Calculated properties

compound & system & functional & result \\
\hline
atomic Cl adsorbed on GaN(10-10), with one F on each top Ga and one H on each top N & coverage 1.01 per nm² & r²SCAN+rVV10 & deformation energy of the surface 0.03 eV; interaction energy of the deformed adsorbate and surface -0.44 eV; nonlocal dispersion term of the adsorption energy -0.12 eV; zero-point energy change on adsorption 0.01 eV; highest harmonic wavenumber of the adsorbate 103 cm-1 \\
TaCl$_{5}$ on free-standing single-layer h-BN & coverage 0.74 per nm², intact & r²SCAN+rVV10 & deformation energy of the surface 0.02 eV; deformation energy of the adsorbate 0.10 eV; interaction energy of the deformed adsorbate and surface -0.58 eV; nonlocal dispersion term of the adsorption energy -0.37 eV; zero-point energy change on adsorption 0.01 eV; highest harmonic wavenumber of the adsorbate 426 cm-1 \\